Computed values

| Formula | System | Functional | Remark | Result |
|---|---|---|---|---|
| W(110) (clean surface) | reaction Mo(CO)6 → Mo(CO)5* + CO* at a full inhibitor layer of butylphosphonic acid (bound by BuPO3H2 → PC4H10O3* + ½ H2; 5.4 per nm²), surface cell area 1.48 nm², p = 10 Pa | transition-state theory on r2SCAN+rVV10 | not checked against measurements; a structure isn't fully relaxed; an inhibitor lifts off the surface, over an unknown barrier; from a constrained structure, not a true saddle; includes a rearrangement of the surface; the final products' energy is unknown; the inhibitors move aside, over an unknown barrier; with estimated vibrations | log10 of the site-normalised net rate (s⁻¹) at 150 °C, parallel reactions not considered -60.5; log10 of the site-normalised net rate (s⁻¹) at 250 °C, parallel reactions not considered -49.5; log10 of the site-normalised net rate (s⁻¹) at 350 °C, parallel reactions not considered -41.9 |
| Mo(110) (clean surface) | reaction MoO2Cl2 → MoO2Cl* + Cl* at a full inhibitor layer of trimethoxy(phenyl)silane (bound by SiPh(OMe)3 → SiC9H13O3* + ½ H2; 1.3 per nm²), surface cell area 1.54 nm², p = 10 Pa | transition-state theory on r2SCAN+rVV10 | not checked against measurements; an unconfirmed saddle; the product can fall back, so it assumes a further step that takes 1 s; with estimated vibrations | log10 of the site-normalised net rate (s⁻¹) at 250 °C, parallel reactions not considered 3.8; log10 of the site-normalised net rate (s⁻¹) at 400 °C, parallel reactions not considered 3.1; log10 of the site-normalised net rate (s⁻¹) at 550 °C, parallel reactions not considered 2.6 |
| a-SiO₂ (4.1 OH/nm²) | reaction OH* + triazole → C2H2N3* + H2O (triazole = 1,2,4-triazole), surface cell area 1.45 nm², p = 10 Pa | transition-state theory on r2SCAN+rVV10 | this method missed its lab check on sticking probabilities; one patch of a glass that a learned potential made; the slab has a lower form | log10 of the site-normalised net rate (s⁻¹) at 150 °C, parallel reactions not considered -5.2; log10 of the site-normalised net rate (s⁻¹) at 250 °C, parallel reactions not considered -3.7; log10 of the site-normalised net rate (s⁻¹) at 350 °C, parallel reactions not considered -3.4; log10 of the site-normalised net rate (s⁻¹) at 450 °C, parallel reactions not considered -3.1 |
| H-passivated 4H-SiC(0001) with one H atom per top-layer Si | reaction Si-H* + MoO2Cl2 → Si-MoO2Cl* + HCl, surface cell area 0.98 nm², p = 10 Pa | transition-state theory on r2SCAN+rVV10 | this method missed its lab check on sticking probabilities; a lower path may exist; on the hexagonally stacked one of this polytype's two terraces; with estimated vibrations | log10 of the site-normalised net rate (s⁻¹) at 150 °C, parallel reactions not considered -29.3; log10 of the site-normalised net rate (s⁻¹) at 250 °C, parallel reactions not considered -23.9; log10 of the site-normalised net rate (s⁻¹) at 350 °C, parallel reactions not considered -20.1; log10 of the site-normalised net rate (s⁻¹) at 450 °C, parallel reactions not considered -17.4 |
| bare Ru(0001) | reaction PhSH → S* + C6H5* + H* (in which further bonds part too; PhSH = benzenethiol), 1.01 nm² cell, gas at 10 Pa | transition-state theory on r2SCAN+rVV10 | this method missed its lab check on sticking probabilities; other bonds change too; with estimated vibrations | log10 of the site-normalised net rate (s⁻¹) at 150 °C, parallel reactions not considered 4.3; log10 of the site-normalised net rate (s⁻¹) at 250 °C, parallel reactions not considered 4.3; log10 of the site-normalised net rate (s⁻¹) at 350 °C, parallel reactions not considered 4.3; log10 of the site-normalised net rate (s⁻¹) at 450 °C, parallel reactions not considered 4.3 |
| a-Al₂O₃ (7.2 OH/nm²) | reaction O-H* + MoCl5 → O-MoCl4* + HCl at a full inhibitor layer of (dimethylamino)dimethyl(octyl)silane (bound by SiMe2(nOct)(NMe2) + H* → SiC10H23* + C2H7N; 2.7 per nm²), less one molecule per cell,, surface cell area 1.11 nm², p = 10 Pa | transition-state theory on HSE06-D3(BJ)//r2SCAN+rVV10 | not checked against measurements; energies may be too low, as the slab itself rearranged; one patch of a glass that a learned potential made; the slab has a lower form; with estimated vibrations | log10 of the site-normalised net rate (s⁻¹) at 250 °C, parallel reactions not considered 0.1; log10 of the site-normalised net rate (s⁻¹) at 400 °C, parallel reactions not considered -0.3; log10 of the site-normalised net rate (s⁻¹) at 550 °C, parallel reactions not considered -0.5 |
| (2×1)-reconstructed Si₀.₅Ge₀.₅(100) with each dimer atom capped by one Cl | reaction Cl* + SiH2Cl2 → H* + SiHCl3, surface cell area 1.22 nm², p = 10 Pa | transition-state theory on optB88-vdW//r2SCAN+rVV10 | r2SCAN+rVV10 missed its lab check on sticking probabilities; one random arrangement of the alloy | log10 of the site-normalised net rate (s⁻¹) at 150 °C, parallel reactions not considered -12.0; log10 of the site-normalised net rate (s⁻¹) at 250 °C, parallel reactions not considered -9.7; log10 of the site-normalised net rate (s⁻¹) at 350 °C, parallel reactions not considered -8.1; log10 of the site-normalised net rate (s⁻¹) at 450 °C, parallel reactions not considered -6.9 |
| a-Si₃N₄ slab terminated by NH₂ (4.3 nm⁻²) and NH (4.3 nm⁻²) | reaction N-H* + Hf(OiPr)4 → N-Hf(OiPr)3* + iPrOH (Hf(OiPr)4 = tetraisopropoxohafnium) at a full inhibitor layer of acetic acid (bound by AcOH + NH2* → C2H3O2* + NH3; 4.3 per nm²), surface cell area 1.16 nm², p = 10 Pa | transition-state theory on r2SCAN+rVV10 | not checked against measurements; crowded by its periodic images; its edge-sharing tetrahedra may be unusually reactive; one patch of a glass that a learned potential made; the slab has a lower form; with estimated vibrations | log10 of the site-normalised net rate (s⁻¹) at 150 °C, parallel reactions not considered -12.5; log10 of the site-normalised net rate (s⁻¹) at 250 °C, parallel reactions not considered -11.4; log10 of the site-normalised net rate (s⁻¹) at 350 °C, parallel reactions not considered -10.7 |
| Cu(111) (clean surface) | reaction [C6H6N]* + CoCp2 → C5H5* + [C6H6N]Co(C5H5) (CoCp2 = bis(cyclopentadienyl)cobalt) at a full inhibitor layer of aniline (bound by aniline → C6H6N* + ½ H2; 5.4 per nm²), less one molecule per cell,, surface cell area 1.48 nm², p = 10 Pa | transition-state theory on r2SCAN+rVV10 | not checked against measurements; a lower path may exist; an inhibitor lifts off the surface, over an unknown barrier; from a constrained structure, not a true saddle; the final products' energy is unknown; with estimated vibrations | log10 of the site-normalised net rate (s⁻¹) at 150 °C, parallel reactions not considered -35.1; log10 of the site-normalised net rate (s⁻¹) at 250 °C, parallel reactions not considered -28.7; log10 of the site-normalised net rate (s⁻¹) at 350 °C, parallel reactions not considered -24.3 |
| Co(0001) (clean surface) | reaction Ru(EtCp)2 → C14H17Ru* + H* (by C-H scission; Ru(EtCp)2 = bis(ethylcyclopentadienyl)ruthenium) at a full inhibitor layer of 3-hexyne (bound by hexyne → C6H9* + ½ H2; 3.4 per nm²), less one molecule per cell,, surface cell area 1.47 nm², p = 10 Pa | transition-state theory on rev-vdW-DF2//r2SCAN+rVV10 | not checked against measurements; assumes that the H is carried off; with estimated vibrations | log10 of the site-normalised net rate (s⁻¹) at 150 °C, parallel reactions not considered -3.7; log10 of the site-normalised net rate (s⁻¹) at 250 °C, parallel reactions not considered -3.2; log10 of the site-normalised net rate (s⁻¹) at 350 °C, parallel reactions not considered -2.9 |
| amorphous TiO2 with 4.1 OH per nm² | reaction O-H* + Hf(NMe2)4 → O-Hf(NMe2)3* + HNMe2 (Hf(NMe2)4 = tetrakis(dimethylamido)hafnium) at a full inhibitor layer of ethanol (bound by EtOH + OH* → C2H5O* + H2O; 4.1 per nm²), less one molecule per cell,, 1.46 nm² cell, gas at 10 Pa | transition-state theory on rev-vdW-DF2//r2SCAN+rVV10 | not checked against measurements; one patch of a glass that a learned potential made; with estimated vibrations | log10 of the site-normalised net rate (s⁻¹) at 150 °C, parallel reactions not considered -5.6; log10 of the site-normalised net rate (s⁻¹) at 250 °C, parallel reactions not considered -5.7; log10 of the site-normalised net rate (s⁻¹) at 350 °C, parallel reactions not considered -5.7 |
| AlN(0001), with NH2 on three in four of the top Al atoms and NH3 on the rest, carrying the product of Mo(CO)6 → Mo(CO)5* + CO | reaction Mo(CO)5* + H2 → Mo(CO)4(H2)* + CO, surface cell area 1.00 nm², p = 10 Pa | transition-state theory on r2SCAN+rVV10 | not checked against measurements; a lower path may exist; the ligand could probably leave far faster unaided; the polar slab has an unscreened field; the saddle may be that of another motion | log10 of the site-normalised net rate (s⁻¹) at 150 °C, parallel reactions not considered -9.7; log10 of the site-normalised net rate (s⁻¹) at 250 °C, parallel reactions not considered -6.5; log10 of the site-normalised net rate (s⁻¹) at 350 °C, parallel reactions not considered -4.2; log10 of the site-normalised net rate (s⁻¹) at 450 °C, parallel reactions not considered -2.6 |
| clean TiN (100) facet | reaction Zr(NMe2)4 → Zr(NMe2)3* + NMe2* (Zr(NMe2)4 = tetrakis(dimethylamido)zirconium), surface cell area 1.16 nm², p = 10 Pa | transition-state theory on optB88-vdW//r2SCAN+rVV10 | r2SCAN+rVV10 missed its lab check on sticking probabilities; crowded by its periodic images; the product can fall back, so it assumes a further step that takes 1 s; with estimated vibrations | log10 of the site-normalised net rate (s⁻¹) at 150 °C, parallel reactions not considered -7.5; log10 of the site-normalised net rate (s⁻¹) at 250 °C, parallel reactions not considered -6.3; log10 of the site-normalised net rate (s⁻¹) at 350 °C, parallel reactions not considered -5.6; log10 of the site-normalised net rate (s⁻¹) at 450 °C, parallel reactions not considered -5.2 |
| dimerized Ge(100)-(2×1) surface saturated with one H atom per dimer atom | reaction Ge-H* + PCl3 → Ge-Cl* + PHCl2, surface cell area 1.28 nm², p = 10 Pa | transition-state theory on optB88-vdW//r2SCAN+rVV10 | r2SCAN+rVV10 missed its lab check on sticking probabilities | log10 of the site-normalised net rate (s⁻¹) at 150 °C, parallel reactions not considered -6.7; log10 of the site-normalised net rate (s⁻¹) at 250 °C, parallel reactions not considered -5.3; log10 of the site-normalised net rate (s⁻¹) at 350 °C, parallel reactions not considered -4.3; log10 of the site-normalised net rate (s⁻¹) at 450 °C, parallel reactions not considered -3.6 |
| a-HfO₂ (6.7 OH/nm²) | reaction MoCl5 → MoCl4* + Cl* at a full inhibitor layer of butanethiol (bound by BuSH + OH* → C4H9S* + H2O; 3.3 per nm²), surface cell area 1.19 nm², p = 10 Pa | transition-state theory on optB88-vdW//r2SCAN+rVV10 | not checked against measurements; from a constrained structure, not a true saddle; one patch of a glass that a learned potential made; other bonds change too; the product can fall back, so it assumes a further step that takes 1 s; with estimated vibrations | log10 of the site-normalised net rate (s⁻¹) at 250 °C, parallel reactions not considered -7.8; log10 of the site-normalised net rate (s⁻¹) at 400 °C, parallel reactions not considered -8.6; log10 of the site-normalised net rate (s⁻¹) at 550 °C, parallel reactions not considered -9.6 |
| OH-covered Cu₂O(100) (5.6 bridging OH per nm²), a model for native Cu oxide | reaction HfCl4 → HfCl3* + Cl* (with one of the surface's OH pulled off it and onto the Hf), surface cell area 1.43 nm², p = 10 Pa | transition-state theory on r2SCAN+rVV10 | this method missed its lab check on sticking probabilities; a lower path may exist; the product can fall back, so it assumes a further step that takes 1 s | log10 of the site-normalised net rate (s⁻¹) at 150 °C, parallel reactions not considered 3.2; log10 of the site-normalised net rate (s⁻¹) at 250 °C, parallel reactions not considered 2.7; log10 of the site-normalised net rate (s⁻¹) at 350 °C, parallel reactions not considered 2.4; log10 of the site-normalised net rate (s⁻¹) at 450 °C, parallel reactions not considered 1.0 |
| bare C54-TiSi2(001) | reaction C3H9Si* + H2O → C3H10OSi + H* at a full inhibitor layer of (dimethylamino)trimethylsilane (bound by SiMe3(NMe2) → SiC3H9* + C2H6N*; 1.3 per nm²), 1.57 nm² cell, gas at 10 Pa | transition-state theory on r2SCAN+rVV10 | this method missed its lab check on layers' densities and losses; a higher saddle may lie on the way; the slab has a lower form | log10 of the site-normalised net rate (s⁻¹) at 150 °C, parallel reactions not considered 3.3; log10 of the site-normalised net rate (s⁻¹) at 250 °C, parallel reactions not considered 2.8; log10 of the site-normalised net rate (s⁻¹) at 350 °C, parallel reactions not considered 2.5; log10 of the site-normalised net rate (s⁻¹) at 450 °C, parallel reactions not considered 2.2 |
| amorphous Ta2O5 with 4.7 OH per nm² | reaction MoCl5 → MoCl4* + Cl* at a full inhibitor layer of acetylacetone (enol) (bound by Hacac + OH* → C5H7O2* + H2O; 3.1 per nm²), 1.27 nm² cell, gas at 10 Pa | transition-state theory on HSE06-D3(BJ)//r2SCAN+rVV10 | not checked against measurements; a product has no bond to the surface, and might desorb; a surface atom is drawn up, over an unknown barrier; from a constrained structure, not a true saddle; one patch of a glass that a learned potential made; other bonds change too; the product can fall back, so it assumes a further step that takes 1 s; the slab has a lower form; with estimated vibrations | log10 of the site-normalised net rate (s⁻¹) at 250 °C, parallel reactions not considered 4.1; log10 of the site-normalised net rate (s⁻¹) at 400 °C, parallel reactions not considered 3.6; log10 of the site-normalised net rate (s⁻¹) at 550 °C, parallel reactions not considered 2.8 |
| amorphous MoO₃ slab with a surface OH density of 4.1 per nm², modeling the native oxide on molybdenum | reaction Ru(dmpd)2 → C14H21Ru* + H* (by C-H scission; Ru(dmpd)2 = bis(2,4-dimethylpentadienyl)ruthenium), surface cell area 1.46 nm², p = 10 Pa | transition-state theory on HSE06-D3(BJ)//r2SCAN+rVV10 | r2SCAN+rVV10 missed its lab check on sticking probabilities; a by-product's leaving isn't counted; a structure isn't fully relaxed; from a constrained structure, not a true saddle; includes a surface proton's move; its electronic state is in doubt; one patch of a glass that a learned potential made; the product can fall back, so it assumes a further step that takes 1 s; with estimated vibrations | log10 of the site-normalised net rate (s⁻¹) at 150 °C, parallel reactions not considered -12.1; log10 of the site-normalised net rate (s⁻¹) at 250 °C, parallel reactions not considered -13.3; log10 of the site-normalised net rate (s⁻¹) at 350 °C, parallel reactions not considered -14.1; log10 of the site-normalised net rate (s⁻¹) at 450 °C, parallel reactions not considered -14.6 |
| amorphous WO₃ with 4.1 OH/nm² (model of the native oxide on W) | reaction O-H* + hexyne → O-(hexyne·H)* (hexyne = 3-hexyne), surface cell area 1.46 nm², p = 10 Pa | transition-state theory on r2SCAN+rVV10 | this method missed its lab check on sticking probabilities; one patch of a glass that a learned potential made; the product can fall back, so it assumes a further step that takes 1 s | log10 of the site-normalised net rate (s⁻¹) at 150 °C, parallel reactions not considered -1.9; log10 of the site-normalised net rate (s⁻¹) at 250 °C, parallel reactions not considered -1.6; log10 of the site-normalised net rate (s⁻¹) at 350 °C, parallel reactions not considered -1.6; log10 of the site-normalised net rate (s⁻¹) at 450 °C, parallel reactions not considered -2.8 |
| NH₂/OH/NH-terminated amorphous Si₂N₂O (1.7, 3.4 and 3.4 groups/nm², respectively) | reaction N-H* + B2H6 → N-B2H5* + H2, surface cell area 1.18 nm², p = 10 Pa | transition-state theory on optB88-vdW//r2SCAN+rVV10 | r2SCAN+rVV10 missed its lab check on sticking probabilities; a lower path may exist; its edge-sharing tetrahedra may be unusually reactive; one patch of a glass that a learned potential made; other bonds change too; the slab has a lower form; with estimated vibrations | log10 of the site-normalised net rate (s⁻¹) at 150 °C, parallel reactions not considered -8.7; log10 of the site-normalised net rate (s⁻¹) at 250 °C, parallel reactions not considered -6.9; log10 of the site-normalised net rate (s⁻¹) at 350 °C, parallel reactions not considered -5.6; log10 of the site-normalised net rate (s⁻¹) at 450 °C, parallel reactions not considered -4.6 |
| Pt(111) (clean surface) | reaction MoCp2H2 → C10H11Mo* + H* (by C-H scission; MoCp2H2 = bis(cyclopentadienyl)dihydridomolybdenum), surface cell area 1.07 nm², p = 10 Pa | transition-state theory on rev-vdW-DF2//r2SCAN+rVV10 | this method missed its lab check on sticking probabilities; assumes that the H is carried off; its electronic state is in doubt; the adsorbed molecule has a nearly broken bond; with estimated vibrations | log10 of the site-normalised net rate (s⁻¹) at 150 °C, parallel reactions not considered 4.2; log10 of the site-normalised net rate (s⁻¹) at 250 °C, parallel reactions not considered 4.2; log10 of the site-normalised net rate (s⁻¹) at 350 °C, parallel reactions not considered 4.1; log10 of the site-normalised net rate (s⁻¹) at 450 °C, parallel reactions not considered 4.1 |
| hydroxylated wurtzite ZnO(0001) (5.6 bridging OH/nm²) | reaction OH* + BuSH → SBu* + H2O (BuSH = butanethiol), surface cell area 1.08 nm², p = 10 Pa | transition-state theory on optB88-vdW//r2SCAN+rVV10 | r2SCAN+rVV10 missed its lab check on sticking probabilities; an upper limit; includes a rearrangement of the surface; no saddle was found; the polar slab has an unscreened field; with estimated vibrations | log10 of the site-normalised net rate (s⁻¹) at 150 °C, parallel reactions not considered 4.4; log10 of the site-normalised net rate (s⁻¹) at 250 °C, parallel reactions not considered 4.4; log10 of the site-normalised net rate (s⁻¹) at 350 °C, parallel reactions not considered 4.3; log10 of the site-normalised net rate (s⁻¹) at 450 °C, parallel reactions not considered 4.3 |